Calculated properties

| formula | system | functional | remark | total spin magnetization in charge state -2 [Bohr magnetons] | shortest Si-Si distance across the vacancy in charge state -2 [Å] |
|---|---|---|---|---|---|
| a Ge vacancy near the interface of SiO2 on relaxed Si0.75Ge0.25(001) | 7.9 Å into the Si0.75Ge0.25 from interface 1, at a site bonded to 1 Ge + 3 Si | HSE06 hybrid DFT | one site in one model | 0.00 | 2.66 |